rev-vdW-DF2//r2SCAN+rVV10 gives the etch step Cl2(g) → 2 Cl (each on 2 Mo) (Cl2 breaking its Cl-Cl bond) on clean β-Mo2N(001) surface (surface area of 1.44 nm² per cell) (remark: not checked against measurements; its electronic state is in doubt; r2SCAN+rVV10's magnetism here may be an artefact; the surface is metastable, as it has a lower form) an energy of the product relative to the separated reactants of -5.43 eV.
r2SCAN+rVV10//rev-vdW-DF2 gives the H-transfer step from adsorbed CHCF2 to the Ir(100) surface, CHCF2* → CCF2* + H* (remark: not checked against measurements) a ΔE_rxn (species adsorbed separately) of -0.39 eV.
r2SCAN+rVV10//rev-vdW-DF2 gives the reaction SiHI2* → SiI2* + H* on Si/Ti-terminated C54-TiSi2(131) (axes a < b < c) (remark: not checked against measurements) a ΔE_rxn (species adsorbed separately) of 0.48 eV.
r2SCAN on r2SCAN+rVV10 geometries predicts that the reaction P=O + HCl → P(Cl)-OH of one molecule with one P=O bond in P-doped amorphous SiO2 (PSG) with eight Si atoms for every P atom (simulation cell Si32P4O74) (minimum from a search over such bonds) (remark: the same calculation in r2SCAN+rVV10 missed its lab check on reaction energies; the glass is a bond-switching model) has an energy change on reaction, starting from the free gas and the gas-free glass (negative when favoured) of 0.95 eV.
r2SCAN+rVV10 gives the reaction AlMe* → Al* + Me* (further dissociation; following AlMe3 → AlMe2* + Me* and then AlMe2* → AlMe* + Me*; the grafted Al is bonded to four W of the surface) on bare W(110) facet (A = 1.13 nm² per surface cell) (remark: not checked against measurements) an E_rxn of 0.63 eV and a ΔE to the best-site product found of 0.02 eV.
rev-vdW-DF2 gives the surface step Pt(CH3)2(CO)2* + H* → Pt(CH3)(CO)2* + CH4* on the (111) face of platinum (remark: this method puts whole depositions too far uphill; a ligand is bound by another atom than usual) a ΔE_rxn (species adsorbed separately) of -0.14 eV.
r2SCAN+rVV10//rev-vdW-DF2 predicts that the H-transfer step from adsorbed CH3NCH to the Ni(111) surface, CH3NCH* → CH3NC* + H* (remark: not checked against measurements) has a ΔE_rxn (species adsorbed separately) of -0.06 eV.
r2SCAN+rVV10 gives the etch step (*NH)2(*O)SiF + HCl(g) → (*NH)2SiClF + *OH (HCl breaking the Si-O back bond) on amorphous Si2N2O surface with 1.7 NH2/nm², 3.4 OH/nm² and 3.4 NH/nm² (Si–F = 1.59 Å, Si–O = 1.64 Å and Si–N = 1.69/1.71 Å at the reacting Si before scission of its 1.64 Å bond, 1.18 nm² supercell) (remark: not checked against measurements; one patch of a glass that a learned potential made; one site of one small amorphous model; the surface is metastable, as it has a lower form) a reaction energy from separated reactants to product at the most favorable site found of -0.35 eV.
r2SCAN+rVV10//rev-vdW-DF2 gives breakdown of SiHCH3 already adsorbed on Si/Ti-terminated Ti5Si3(0001) into CH3* and SiH* (remark: not checked against measurements; run without spin, with rev-vdW-DF2's change with spin added; the program warned about an electronic state) a ΔE_rxn (species adsorbed separately) of -0.49 eV.
optB88-vdW//rev-vdW-DF2 gives the dissociation of adsorbed H2O into adsorbed OH and H on Ru(10-15) with 1.8 preadsorbed ethylbenzene molecules per nm² (1.69 nm² cell, PhEt: ethylbenzene) (remark: not checked against measurements) a ΔE_rxn (species adsorbed separately) of -0.88 eV.
RPBE//rev-vdW-DF2 gives dissociation of adsorbed Al(CH3)2F into Al(CH3)2* and F* on Al-terminated NiAl(100) (remark: this method puts whole depositions too far uphill) a ΔE_rxn (species adsorbed separately) of -0.21 eV.
rev-vdW-DF2 on r2SCAN+rVV10 geometries predicts that the reaction Si-O + HBr → Si-Br + H-O of one molecule with one Si-O bond in organosilicate glass (SiCOH) with CH3/Si = 1/3 (Si30C10O55H30 model) (single site chosen for low product energy, bond length: 1.63 Å, attacked Si coordination: 3 O + 1 C, leaving O coordination: 2 Si, bond angle at that O: 151°) (remark: the same calculation in r2SCAN+rVV10 missed its lab check on reaction energies; the glass is a bond-switching model) has an energy change on reaction, starting from the free gas and the gas-free glass (negative when favoured) of -0.31 eV.
r2SCAN+rVV10 gives the reaction Te (adatom) + As (top layer) → Te (top layer) + As (adatom) (an adatom's exchange into the top layer) on clean (110)-oriented AlAs surface (A = 1.36 nm² per surface cell) (remark: not checked against measurements) an E_rxn of 0.22 eV and a ΔE to the best-site product found of 0.15 eV.
HSE06-D3(BJ)//r2SCAN+rVV10 predicts that the etch step (*O)2SiCl2 + HCl(g) + H2O(g) → (*O)SiCl3 + *OH + H2O(g) (HCl breaking the Si-O back bond, with H2O as the proton's relay; once the site has reacted with 1 HCl) on (101) surface of α-cristobalite SiO2 with a single-silanol density of 4.9 nm⁻² (simulation cell of 1.63 nm²) (remark: not checked against measurements) has a reaction energy ΔEr (free reactants → free products) of 0.59 eV, an E(separated products) − E(separated reactants) at the best site found of -0.02 eV and a reaction energy from separated reactants to adsorbed products of 0.01 eV.
rev-vdW-DF2//r2SCAN+rVV10 gives the reaction O-H* + O-ZrBr3* → (O)2ZrBr2* + HBr (later ligand exchange; following O-H* + ZrBr4 → O-ZrBr3* + HBr; the grafted Zr is bonded to two O and one OH of the surface) on monoclinic ZrO2(-111) ALD starting surface with 4.5 bridging hydroxyls (OH) per nm² (A = 1.33 nm² per surface cell) (remark: not checked against measurements; may be largely strain; the initial surface has a lower form) a reaction energy with products at infinite separation of 1.71 eV and a ΔE(ads. products), pre-desorption reaction energy of 1.23 eV.
r2SCAN on r2SCAN+rVV10 geometries gives the reaction W-O + H2S → W-SH + H-O of one molecule with one W-O bond in amorphous WO3 (at one 2.02 Å bond picked as typical, with the attacked W bonded to 5 O, and the leaving O to 2 W at an angle of 170° to the bond) (remark: the same calculation in r2SCAN+rVV10 missed its lab check on reaction energies; a learned potential made the glass; other bonds change too; its cells are open ones, with large voids; the search is unsure in glasses with a metal; the attacked bond doesn't fully break) an energy change on reaction, starting from the free gas and the gas-free glass (negative when favoured) of -0.26 eV.
ωB97M-V//r2SCAN+rVV10 predicts that the etch step (*Ge)3Ge(NH2) + HCl(g) → (*Ge)2GeCl(NH2) + *GeH (HCl breaking the Ge-Ge back bond) on Ge(111) with one H bonded to every outermost Ge atom (surface area of 1.25 nm² per cell) (remark: not checked against measurements) has an energy of the product relative to the separated reactants of 0.24 eV.
RPBE//rev-vdW-DF2 predicts that the reaction Hf(CH3O)(MeCp)2(CH3)* + H* → Hf(CH3O)(MeCp)2* + CH4* on Hf/N-terminated HfN(100) (remark: this method puts whole depositions too far uphill) has a ΔE_rxn (species adsorbed separately) of 0.01 eV.
r2SCAN+rVV10//rev-vdW-DF2 predicts that the reaction Si3H8* + Cl* → SiH3SiH2SiH2* + HCl* on Si-terminated NiSi2(111) precovered with 8.7 Cl per nm² (in-plane cell area 1.15 nm²) (remark: not checked against measurements; the surface itself rearranges; the layer rearranges into a higher form than its reference, and a lower one may exist) has a ΔE_rxn (species adsorbed separately) of 0.64 eV.
RPBE//rev-vdW-DF2 gives the reaction Zr(CH3C(CH2)CH3)CpCl2* → ZrCpCl2* + CH3C(CH2)CH3* on Al-terminated D023-ZrAl3(110) (remark: this method puts whole depositions too far uphill; a bond is so stretched that an adsorbate may be little more than its pieces) a ΔE_rxn (species adsorbed separately) of -1.35 eV.
RPBE//r2SCAN+rVV10 gives the reaction O-H* + BCl3 → O-BCl2* + HCl (first ligand exchange) on hydroxylated HfO2(-111) of the monoclinic phase, with 2.3 terminal and 2.3 bridging OH groups per nm² (in-plane supercell area of 1.31 nm²) (remark: not checked against measurements) a reaction energy after byproduct desorption, relative to the separated reactants of -0.54 eV, a reaction energy at the best site found, after byproduct desorption and relative to the separated reactants of -1.02 eV, a reaction energy from isolated reactants to adsorbed products (before desorption) of -0.58 eV and a ΔE_des (gaseous product) of 0.04 eV.
r2SCAN+rVV10//rev-vdW-DF2 gives SiIN(CH3)2* → SiN(CH3)2* + I* on the Mo/Si-terminated (110) surface of tetragonal MoSi2 (remark: not checked against measurements; an adsorbate has partly split) a ΔE_rxn (species adsorbed separately) of -0.16 eV.
RPBE//rev-vdW-DF2 predicts that the surface step CH3C(O)2CHC(CH2)O* + O* → CH3C(O)2CC(CH2)O* + OH* on the (111) face of molybdenum (remark: not checked against measurements) has a ΔE_rxn (species adsorbed separately) of 0.48 eV.
optB88-vdW//rev-vdW-DF2 gives the reaction CuH* → Cu* + H* on Al/Cu-terminated η2-CuAl(001) (axes b < c < a) (remark: this method puts whole depositions too far uphill) a ΔE_rxn (species adsorbed separately) of 0.46 eV.